Simulation summary

* MoRb₂Cl₂F₄ [C2/m]: r²SCAN+U distance to the next valence band of its spin 0.00 eV
* La9AlGe3S21 [R3]: r²SCAN formation energy -1.92 eV per atom
* Li₂AlCO₇P [P2₁/m]: r²SCAN hole mass (along b) 2.0 m_e, hole mass (at 4° from a) 23 m_e
* HfZnF₆ [R3̄]: HSE06 theoretical least direct gap 9.17 eV, theoretical band gap with spin-orbit coupling 8.65 eV, theoretical least direct gap with spin-orbit coupling 9.16 eV
* Ta2NiTe6 [C2/m]: r²SCAN+rVV10 electrons per atom (filled shells, Te 5p) 4.2, band centre from the Fermi level (filled shells, Te 5p) -3.10 eV
* Ga₂V₃N [P4₁32]: r²SCAN unscreened plasma energy of free electrons 1.30 eV, lowest plasmon 18.29 eV, sunlight absorbed by an opaque piece 43 %, daylight through a 10 nm film 25 %, mean interband ε2 from 800 to 2500 nm 50
* RhNi₁₅Fe₄ [P4/mmm]: r²SCAN electrons per atom (filled shells, Fe 3d) 6.6, band centre from the Fermi level (filled shells, Fe 3d) -3.79 eV, electrons per atom (filled shells, Ni 3d) 8.8, band centre from the Fermi level (filled shells, Ni 3d) -2.49 eV, electrons per atom (filled shells, Rh 4d) 8.4, band centre from the Fermi level (filled shells, Rh 4d) -3.20 eV
* TiTl₂NaCl₆ [P1̄]: r²SCAN+U+rVV10 net magnetic moment 0.00 μB per atom
* Zn₂CoLa₆ [P6̄2m]: r²SCAN electrons per atom (filled shells, Zn 3d) 9.9, band centre from the Fermi level (filled shells, Zn 3d) -7.05 eV
* BiGaPd₅ [P4/mmm]: r²SCAN mean Bader charge (Pd) -0.24 e, mean Bader charge (Ga) 0.70 e, mean Bader charge (Bi) 0.50 e
* SrMg11Pt [C2/m]: r²SCAN permittivity at 633 nm (ε1) -18, permittivity at 633 nm (ε2) 14
* V₂TaS₆ [P1̄]: r²SCAN+rVV10 mean Bader basin volume (Ta) 11.6 Å³, mean Bader basin volume (V) 9.0 Å³, mean Bader basin volume (S) 24.1 Å³
* FeCaTl₂F₆ [I4/mmm]: r²SCAN+U energy above hull 14 meV/atom, density 6.42 g/cm³, formation energy with spin-orbit coupling -2.759 eV/atom
* In₃Tl₂Br₅ [C2/m]: r²SCAN+rVV10 shifted to the HSE06 gap refractive index at long wavelengths 2.36, electronic permittivity 5.58, refractive index at 589 nm 2.68, birefringence at long wavelengths 0.004, birefringence at 589 nm 0.011, onset of direct absorption at 1 per μm 1.97 eV
* SnSrGe [P6₃/mmc]: r²SCAN formation energy -0.54 eV per atom
* CaPd2Au10 [Fmmm]: r²SCAN interband ε2 (3 eV) 10, interband ε2 (5 eV) 5.1
* CdPbK₂Cl₆ [P4mm]: r²SCAN+SOC r2SCAN gap with the coupling 2.60 eV
* Cs₂Sb₄S₇ [P2₁/c]: r²SCAN+rVV10 mean Bader basin volume (Cs) 36.7 Å³, mean Bader basin volume (Sb) 25.5 Å³, mean Bader basin volume (S) 31.0 Å³
* TlNa₂K₃Br₆ [C2/m]: r²SCAN+rVV10 volume 32.1 Å³ per atom
* ZnCo₄Ge₆ [I4̄2m]: r²SCAN plasma frequency 2.92 eV, rms Fermi velocity 4.66 ×10⁵ m/s, resistivity times mean free path 28.6 ×10⁻¹⁶ Ω m², lowest plasma frequency 1.86 eV, highest plasma frequency 3.33 eV, resistivity times mean free path along best axis 22.5 ×10⁻¹⁶ Ω m²
* Na2ThUN4 [P2/m]: r²SCAN field gradient Vzz (Th) 76.6 ×10²¹ V/m², field gradient's asymmetry (Th) 0.49, quadrupole coupling size (Th) 5760 MHz, highest NQR line (Th) 1657 MHz, field gradient Vzz (U) 69.6 ×10²¹ V/m², field gradient's asymmetry (U) 0.40
* IrAgCs₂F₆ [Fm3̄m]: r²SCAN mean Bader basin volume (Cs) 31.5 Å³, mean Bader basin volume (Ag) 18.3 Å³, mean Bader basin volume (Ir) 13.7 Å³, mean Bader basin volume (F) 13.5 Å³
* InRbTe₂ [I4/mcm]: HSE06 theoretical band gap 1.84 eV
* PtNiNa₂O₄ [P2/m]: r²SCAN+U electrons per atom (filled shells, Ni 3d) 8.2, band centre from the valence band top (filled shells, Ni 3d) -3.06 eV, electrons per atom (filled shells, Pt 5d) 7.7, band centre from the valence band top (filled shells, Pt 5d) -4.29 eV, electrons per atom (filled shells, O 2p) 5.1, band centre from the valence band top (filled shells, O 2p) -3.83 eV
* AuPd₂Mg₅ [Pbam]: r²SCAN unscreened plasma energy of free electrons 5.89 eV, least unscreened plasma energy over polarisations 5.51 eV, lowest plasmon 8.40 eV, plasmonic quality −ε1/ε2 at 633 nm 1.4, sunlight absorbed by an opaque piece 21 %, daylight through a 10 nm film 33 %
* CoBF₅ [C2/c]: r²SCAN+U mean Bader charge (Co) 1.59 e, mean Bader charge (B) 2.52 e, mean Bader charge (F) -0.82 e
* SnAg₂YCl₈ [P2/m]: r²SCAN+rVV10 unscreened plasma energy of free electrons 1.52 eV, least unscreened plasma energy over polarisations 0.58 eV, lowest plasmon 0.91 eV, interband onset 1.05 eV, width of clear window above plasmon 0.13 eV, sunlight absorbed by an opaque piece 86 %
* K3Fe2Cl9 [P-3m1]: r²SCAN+U+rVV10 electron mass (in the ab plane) 2.3 m_e, electron mass (along c) 16 m_e
* ZnPdRhV [P4mm]: r²SCAN volume 13.8 Å³ per atom
* Ba2MgGa [R3m]: r²SCAN+rVV10 plasma frequency 0.56 eV, rms Fermi velocity 1.06 ×10⁵ m/s, resistivity times mean free path 187 ×10⁻¹⁶ Ω m², lowest plasma frequency 0.38 eV, highest plasma frequency 0.63 eV, resistivity times mean free path along best axis 147 ×10⁻¹⁶ Ω m²
* Rb3PbGe2Cl9 [P-3m1]: r²SCAN+rVV10 shifted to the HSE06 gap theoretical onset above band gap 0.04 eV, onset of direct absorption at 10 per μm 2.59 eV, direct absorption at 589 nm 5.3 per μm, efficiency of an ideal solar cell 0.5 μm thick by direct absorption 28.4 %
* NaLi3Pa4O12 [Im-3]: r²SCAN electrons per atom (filled shells, Pa 6d) 1.6, band centre from the valence band top (filled shells, Pa 6d) -2.76 eV, electrons per atom (filled shells, Pa 5f) 1.5, band centre from the valence band top (filled shells, Pa 5f) -1.45 eV, electrons per atom (filled shells, O 2p) 4.7, band centre from the valence band top (filled shells, O 2p) -1.72 eV